Calculated properties

Task: estimate the MS-B86bl result for tetragonal Ru-Sn compound RuSn2 in I4/mcm.
Answer: density of states within about 0.4 eV of the Fermi level 0.664 states/eV per atom

Task: estimate the LDA result for tetragonal gallium tin bismuth arsenide Ga2Sn4BiAs in I-4.
Answer: density of states within about 0.4 eV of the Fermi level 0.157 states/eV per atom

Q: What does r2SCAN give for Na on the Nb site in tetragonal niobium nitride Nb4N5 in I4/m (6.25% Na)?
A: The density of states within about 0.4 eV of the Fermi level is 0.183 states/eV per atom.

Q: What does r2SCAN give for Ta substituting for V in VAu3 in Pmmn (1 in 8)?
A: The density of states within about 0.4 eV of the Fermi level is 0.609 states/eV per atom, the spin polarisation near the Fermi level is 11.24 %, the net spin moment of the cell is 2.381 μB and the largest spin moment on one atom is 2.372 μB.